{"compound": "Cs4Bi2MnCl12", "space_group": "R-3m, no. 166", "method": "r2SCAN+U+rVV10", "elastic constant (C11) [GPa]": 33.2, "elastic constant (C12) [GPa]": 12.8, "elastic constant (C13) [GPa]": 13.6, "elastic constant (C33) [GPa]": 36.4, "elastic constant (C44) [GPa]": 10.3, "elastic constant (C14) [GPa]": -0.3}
{"compound": "Sc6PSe3S2", "space_group": "C2/m", "method": "r²SCAN", "elastic constant (C44) [GPa]": 72.3, "elastic constant (C55) [GPa]": 72.6, "elastic constant (C66) [GPa]": 55.2, "elastic constant (C15) [GPa]": -22.8, "elastic constant (C25) [GPa]": 22.6, "elastic constant (C35) [GPa]": -0.1}